According to LDA, CaO (pressurized to 0.5 GPa) has an average electron effective mass of 0.52 mₑ. In the lab, CaO (phase not stated) at ambient pressure shows an electron mass of 0.68 m_e (700 to 800 K, polaron, Hall mobility).
According to LAK, Sc7GaN8 [P-6m2] has an average electron effective mass of 0.58 mₑ.
At the GLLB-SC level, Sn2S3Se [Imm2] (+2.4% [100] uniaxial strain) shows an average electron effective mass of 0.43 mₑ.
According to r2SCAN, Ge3SiO8 [P2/m] (+1% (100) biaxial strain) has an average electron effective mass of 0.30 mₑ.
According to LDA, Pb2ZrTiO6 [R3m] (+1% (0001) biaxial strain) (remark: doubtful) has an average electron effective mass of 0.52 mₑ.
At the LDA level, ZrSi5C6 [P3m1] shows an average electron effective mass of 0.76 mₑ.
At the PBEsol level, 27R-SiC [R3m] (-1% [1-100] uniaxial strain) shows an average electron effective mass of 0.39 mₑ. In the lab, unstrained SiC (α, P63mc) shows an electron mass of 0.6 m_e (averaged effective mass).
At the r2SCAN level, FeGa3 [P42/mnm] (+2.4% biaxial strain in the (001) plane) shows an average electron effective mass of 1.06 mₑ.